compound & method & remark & energy of the segregated solute minus that at its most stable site in bulk Cu [eV] \\
\hline
Bi migration along the Σ9 (221)[1-10] symmetrical tilt grain boundary in fcc Cu & r2SCAN & this method missed its lab check & -1.13 \\